Simulation summary

Compound & Space group & Functional & Modulus of rigidity (G) [GPa] & Young modulus [GPa] \\
\hline
Pb₃SnTe₄ & P4/mmm & r2SCAN+rVV10 & 28 & 70 \\